| formula | symmetry | system | method | remark | result |
|---|---|---|---|---|---|
| a rearranged form of bare monoclinic ZrO2(001), after adsorbing 8.4 HF per nm² | - | 1.07 nm² cell | r2SCAN+rVV10 | a rebuilt layer, which a real surface needn't reach | E_VBM − E_vac for the upper half of the slab -7.90 eV; local LUMO energy in the slab's upper half (vacuum level as zero) -3.31 eV |
| gaseous Y(OH)(OiPr)2⁻ | - | doublet, anion of: hydroxodiisopropoxoyttrium | ωB97X-D3(BJ) | - | stockholder (Hirshfeld) charge on Y 0.22 e; OH group charge (Hirshfeld) -0.38 e; Hirshfeld charge on each isopropoxo ligand -0.43 e; net Hirshfeld spin population at the Y site 0.93; Hirshfeld Nα − Nβ for the hydroxo ligand 0.01; Hirshfeld spin population on each isopropoxo ligand 0.03 |
| (Bi, H) co-doped rutile TiO2 (1 Ti-site Bi and 1 interstitial H in 16 f.u.) | - | lowest arrangement found, stress-free, space group P1 | DD-PBE0 on r2SCAN+rVV10 geometries | not checked against measurements; the rutile cell can't hold a distortion that may lower it | computed band gap 2.4 eV |
| clean (-111) facet of m-HfO2 | - | ligand transfer O* + Htfac → O-H* + tfac* (tfac = trifluoroacetylacetonate), which hands tfac to a top Hf atom (originally bonded to 6 O), 1.31 nm² cell | r2SCAN+rVV10 | not checked against measurements | E_ads of the reactant prior to reaction (more negative = stronger binding) -1.54 eV; reaction energy from the separated reactants to the product -2.65 eV; reaction energy for the most stable surface form found, from separated reactants to product -3.02 eV |
| fluorinated α-Al2O3(0001), with 15.3 F per nm² | - | ligand transfer F* + CH3COCl → Cl* + CH3COF, which hands Cl to a top Al atom (originally bonded to 3 O and 3 F), 1.37 nm² cell | rev-vdW-DF2//r2SCAN+rVV10 | not checked against measurements | E_ads of the reactant prior to reaction (more negative = stronger binding) -0.25 eV; reaction energy with the surface in its lowest-energy configuration found, separated reactants to separated products 0.99 eV |
| Si(111) surface with each topmost Si atom capped by a single OH | - | etch step (*Si)3Si(OH) + HF(g) → (*Si)2SiF(OH) + *SiH (HF breaking the Si-Si back bond), 1.15 nm² cell | HSE06-D3(BJ)//r2SCAN+rVV10 with a ωB97M-V cluster correction | not checked against measurements | E_ads = E(surface + reactant) − E(surface) − E(reactant) -0.71 eV; reaction energy from separated reactants to product -0.81 eV |
| bare ZrN(100) surface | - | ordered monolayer of the phosphonic acid C6H7O3P (R-PO(OH)2 → RPO3H* + ½ H2, R = phenyl), 3.82 molecules per nm², 2 per cell | r2SCAN+rVV10 on rev-vdW-DF2 geometries | this kind of calculation missed its lab check; such changes were mostly too negative | ΔWF upon coating 0.11 eV |
| amorphous-phase GeSe | - | reaction Ge-Se + HF → Ge-F + H-Se of one molecule with one Ge-Se bond, at one 2.4 Å bond picked for a low product, with the attacked Ge bonded to 4 Se, and the leaving Se to 2 Ge at an angle of 94° to the bond | transition-state theory on r2SCAN+rVV10 | not checked against measurements; a learned potential made the glass; other bonds change too; no tunnelling or back reaction | log10(A/s⁻¹) at 25 °C (ZPE term included in A) 13.8; log10(k/s⁻¹) at 400 °C, with the molecule already next to the bond 6.9; log₁₀ of the pseudo-first-order rate constant per bond in s⁻¹, in equilibrium with gas at 1 bar and 400 °C 1.3; log10(A/s⁻¹) at 400 °C (ZPE term included in A) 12.9; log10(k/s⁻¹) at 900 °C, with the molecule already next to the bond 9.2; log₁₀ of the pseudo-first-order rate constant per bond in s⁻¹, in equilibrium with gas at 1 bar and 900 °C 3.2 |
| ligand-exchange pathway from WF6 + GeH4 to WHF5 + GeH3F in the gas phase | - | - | PW6B95-D3(BJ)//ωB97X-D3(BJ) | not checked against measurements | enthalpy of reaction at 298 K 116.2 kJ/mol |
| regular O atom (as a self-trapping site) near the interface of SiO2 on the polar faces of 4H-SiC (model 3) | - | 1.0 Å into the amorphous SiO2 from interface 1, the Si face, (0001), of 4H-SiC against SiO2, at a site bonded to 2 Si | r2SCAN | one site in one model; shallow levels aren't counted | charge state stable throughout the bandgap of 4H-SiC 0.00 e |
| gaseous Si(NMe2)2(OEt) | - | name: bis(dimethylamido)(ethoxo)silicon | G0W0@ωB97X-D3(BJ)//ωB97X-D3(BJ) | not checked against measurements | ionization energy of occupied level 7, counted from the highest, degenerate levels grouped 13.1 eV; ionization energy of occupied level 8, counted from the highest, degenerate levels grouped 13.3 eV; ionization energy of occupied level 9, counted from the highest, degenerate levels grouped 13.8 eV; ionization energy of occupied level 10, counted from the highest, degenerate levels grouped 13.8 eV; ionization energy of occupied level 11, counted from the highest, degenerate levels grouped 14.4 eV; ionization energy of occupied level 12, counted from the highest, degenerate levels grouped 15.0 eV |
| reactant complex (RC) for the ligand-exchange reaction RhCl(CO)2 + BBr3 → RhBr(CO)2 + BBr2Cl in the gas phase | - | singlet | r2SCAN-D4//ωB97X-D3(BJ) | not checked against measurements | ΔH_298 with respect to the isolated reactants -77.4 kJ/mol |
| bare MgO(100) | - | ligand transfer O* + MoF6 → O-MoF5* + F*, which hands F to a top Mg atom (originally bonded to 5 O), 1.41 nm² cell | r2SCAN+rVV10 | not checked against measurements; a higher saddle may lie on the way; a lower path may exist; includes a rearrangement of the surface; its electronic state is in doubt; the path was followed in a higher electronic state | reverse barrier 0.30 eV |
| amorphous-phase LaAlO3 | - | one Ne atom, at one cell's bottleneck, in a ring of 1 Al, 3 La and 4 O atoms, centred 1.43 Å from the nearest atom of the undisturbed glass, closest contact Ne to O 2.36 Å | r2SCAN+rVV10 | not checked against measurements; a learned potential made the glass; bonds of the glass change; the top is approximate, as no saddle converged | overall permeation barrier along the optimal minimum-energy path (MEP) through the glass, referenced to the isolated gas species 2.11 eV; ETS − E_min for diffusion (TS: highest point of the easiest path through the glass, min: lowest-energy site) 1.95 eV; ΔE_ZPE for the barrier to permeation 0.04 eV |
| a-GaZnO (Ga:Zn = 1:2) | - | O atom (of a hydroxyl; neighbours Ga at 1.89 Å (which has 4 O), Zn at 2.03 Å (4 O); H at 0.999 Å; 1.0 Å from the defect) at interstitial H (charge +1; as a hydroxyl; nearest metals Ga at 2.4 Å, Zn at 2.4 Å, Zn at 2.5 Å, Zn at 2.9 Å and Zn at 3.0 Å), 1 eV broadening, energy scale calibrated to ZnO's measured peak | LAK with a full core hole on r2SCAN geometries | such values missed their lab check; a learned potential made the glass; includes a lasting rearrangement of the glass | rising-edge energy at 0.25 Mb in the O K-edge absorption spectrum 533.52 eV; E_centroid (O K-edge XAS, 528–548 eV) 539.59 eV; O K-edge XANES peak energy (peak 1 of 2) 539.4 eV; O K-edge absorption peak energy (2nd of 2 peaks) 542.1 eV |
| pristine (111) facet of Ni | - | ordered monolayer of the carboxylic acid C11H5F17O2 (R-COOH → RCOO* + ½ H2, R = 1H,1H,2H,2H-perfluorodecyl), 2.4 molecules per nm², 1 per cell | optB88-vdW on rev-vdW-DF2 geometries | not checked against measurements; noisy by about 0.05 eV | work function of the bare surface 5.38 eV |
| Nb(110) + 13.0 F/nm² (adsorbed on the bare surface) | - | 0.92 nm² cell | r2SCAN+rVV10 | from a provisional projection | ICOHP_avg,before of retained Nb–Nb back bonds for surface Nb that ends up bonded to 3 added F -2.13 eV; post-modification mean ICOHP of surviving Nb-Nb back bonds at surface Nb bonded to 3 added F -1.80 eV |
| a-InGaZnO (In:Ga:Zn = 2:3:1) | - | Zn atom (bonded to 5 O; 3.64 Å from the defect) at interstitial H (charge +1; as a hydroxyl; nearest metals Zn at 2.3 Å, Ga at 2.6 Å, In at 2.6 Å, In at 2.7 Å and Ga at 2.9 Å) | LAK on r2SCAN geometries | such values missed their lab check; a learned potential made the glass; the sign means little, as η is near 1 | ⁶⁷Zn NQCC (C_Q) -6.3 MHz |
| amorphous Ga-Zn oxide (Ga:Zn = 2:1) | - | O atom (neighbours Ga at 1.92 Å (which has 4 O), Ga at 1.98 Å (3 O), Ga at 2.03 Å (5 O), Zn at 2.18 Å (4 O); 2.8 Å from the defect) at interstitial H (charge -1; as H on metal; nearest metals Ga at 1.5 Å, Ga at 3.3 Å, Zn at 3.3 Å, Ga at 3.3 Å and Ga at 3.4 Å) | HSE06 on r2SCAN geometries | such values missed their lab check; a learned potential made the glass; usually not the lowest form at this charge; includes a lasting rearrangement of the glass; the sign means little, as η is near 1 | C_Q (e²qQ/h) of ¹⁷O 2.45 MHz; quadrupole asymmetry parameter η 0.92 |
| reaction Ru(chd)(CO)* → Ru(chd)* + CO* on Ru(10-15) | - | chd: 1,3-cyclohexadiene | harmonic transition-state theory on optB88-vdW//rev-vdW-DF2 | the same calculation in rev-vdW-DF2 missed its lab check on barriers; an adsorbate's ring lies on the surface, and has nearly left its metal | log10 of the forward rate constant in s⁻¹ at 200 °C 13.0; log10 of the forward rate constant in s⁻¹ at 300 °C 13.1; log10 of the forward rate constant in s⁻¹ at 400 °C 13.1 |
| zircon-type hafnium silicate | - | nickel interstitial (Ni_i) | HSE06 | a lower state may be missing; less sure for a partly filled d or f shell; the carriers may be the host's own; a charge may not be stable; the host's gap may be too narrow; this method missed its lab check | (4−/2−) defect level above the top of the valence band 6.85 eV; (4−/2−) defect level below the bottom of the conduction band 0.40 eV |
| β-gallium oxide | C2/m | antimony substitutional on gallium (Sb_Ga), charge +1, spin 1/2, on the Ga site with 6 O at a mean 2.00 Å, about Cs symmetry, nucleus: O with 2 Ga at 1.85 Å and 1 Sb at 2.07 Å, 2.07 Å from the atom with the most spin | DD-PBE0 on HSE06 geometries | this charge is never the stable one | a_iso(¹⁷O) -161 MHz; ¹⁷O anisotropic HFCC A_aniso (A∥ = A_iso + 2A_aniso) -14.3 MHz; eQV_zz/h at the ¹⁷O nucleus 6.81 MHz; Voronoi spin population of the atom 0.099 electrons |
| the aqueous equilibrium [Fe(CH3N5)2(OH)2(H2O)2]⁺ ⇌ [Fe(CH2N5)(CH3N5)(OH)2(H2O)2] + H⁺ | - | ligand, in any protonation state: 5-aminotetrazolate | ωB97M-V/SMD//B3LYP-D4 with no outer waters and a literature proton hydration energy | this method missed its lab check; the method's mean absolute error on like measurements is 4.1 log units | acid dissociation constant (pKa) at 25 °C 3.0; ΔrG⦵(25 °C) 17.0 kJ/mol |
| C occupying one Si site near the interface between (0001)-oriented 4H-SiC and its Al2O3 overlayer | - | 3.4 Å into the 4H-SiC from interface 1, the Si face, (0001), of 4H-SiC against Al2O3, at a site bonded to 4 C | HSE06 | one site in one model; one charge is only metastable; this method missed its lab check | (0/-1) charge transition level above the VBM of amorphous Al2O3 5.18 eV; CTL (0/-1) depth below the a-Al2O3 CBM 0.26 eV; E(0/-2) − EV in terms of the 4H-SiC valence band edge 3.39 eV; 0/-2 defect level measured down from the conduction-band bottom of 4H-SiC -0.26 eV; (0/-2) charge transition level above the VBM of amorphous Al2O3 4.94 eV; CTL (0/-2) depth below the a-Al2O3 CBM 0.50 eV |
| N_O defect near the interface between amorphous HfO2 and the amorphous InGa3Zn2O8 beneath it | - | 1.5 Å into the amorphous InGa3Zn2O8 from interface 1, at a site bonded to 2 Ga + 1 Hf | HISS | one site in one model; a metastable level in HSE06; the glass itself may hold the carrier; includes a wider rearrangement of the stack; not converged with the cell's size; an unsure charge correction; the same calculation in HSE06 missed its lab check | (+2/+1) charge transition level above the VBM of amorphous InGa3Zn2O8 3.60 eV |
| first-order saddle point on the gas-phase ligand-exchange pathway from GeH3Cl + SiH4 to GeH4 + SiH3Cl | - | singlet path | ωB97X-D3(BJ) | - | forming Si–Cl bond length 2.51 Å; Mayer bond order (MBO) of the Si–Cl bond being formed 0.49 |
| cleavage of hydrogen from surface-bound CH3C(CH2)NH2, with CH2C(CH2)NH2 and H both staying adsorbed, on NiAl(100) terminated by aluminum | - | - | r2SCAN+rVV10//rev-vdW-DF2 | the same calculation in rev-vdW-DF2 missed its lab check; a much lower path may exist | activation energy from the adsorbed reactant 1.42 eV; apparent activation barrier, referenced to the gas-phase reactant -1.36 eV |
| amorphous In-Zn oxide (In:Zn = 5:1) | - | In atom (neighbours O at 2.05, 2.05, 2.06 and 2.18 Å; nearest metal In at 3.16 Å; 2.43 Å from the defect) at an O vacancy (charge +2; the missing O was bonded to 4 In; nearest metals In at 2.4 Å, In at 2.4 Å, In at 2.5 Å, In at 2.6 Å and Zn at 3.7 Å) | r2SCAN ΔSCF | not checked against measurements; a learned potential made the glass; without the cell's charged background, about 0.2 eV higher per unit of positive charge | ΔEB(In 3d) with respect to the pristine-film In average 0.75 eV |
| clean InP(110) | - | reaction Ga(CH3)3(g) → Ga(CH3)2* + CH3* (dissociative adsorption; Ga(CH3)2 goes to the P atom and CH3 to the In atom) at two top atoms that face each other across a trough (bare In and bare P), 1.47 nm² cell | HSE06-D3(BJ)//r2SCAN+rVV10 | r2SCAN+rVV10 missed its lab check on barriers | transition-state energy above the adsorbed reactants 0.07 eV; relative energy of the TS (separated reactants = 0) -1.25 eV; reverse barrier 0.03 eV; overall reaction barrier, taken as the largest uphill energy difference from any earlier to any later state 0.07 eV |
| gas-phase protolysis Ir(CH2CHCHCH2)Cp + HCl → Ir(CH2CHCHCH2)Cl + CpH | - | - | r2SCAN-D4//ωB97X-D3(BJ) | the same calculation in ωB97M-V missed its lab check on activation energies; the saddle lies below the separated products | Δ‡H at 298 K (singlet PES, referenced to separated reactants) 86.2 kJ/mol |
| a-InGaO (In:Ga = 1:1) | - | In atom (bonded to 6 O; 3.59 Å from the defect) at an O vacancy with one H 3.2 Å away (charge -1; as H on metal; the missing O was bonded to 1 In and 2 Ga; the metals nearest to the vacant site are In at 1.7 Å, Ga at 1.7 Å, Ga at 2.2 Å, Ga at 2.6 Å and Ga at 3.5 Å) | HSE06 on r2SCAN geometries | such values missed their lab check, which had only other elements; a learned potential made the glass; metals trap two of the electrons, and in HSE06 such forms are almost never as stable as charge +1; includes a lasting rearrangement of the glass | QCC C_Q for In-115 -261 MHz |
| AlN(0001), with OH on three in four of the top Al atoms and H2O on the rest, after adsorbing 1.0 HCl per nm² | - | removal of one surface atom as NH3(g), 1.00 nm² cell | rev-vdW-DF2//r2SCAN+rVV10 | not checked against measurements; a rebuilt layer, which a real surface needn't reach; an upper bound; the polar slab has an unscreened field; the starting surface has a lower form | removal energy at the easiest site found, with any ligands taken from the surface 0.96 eV |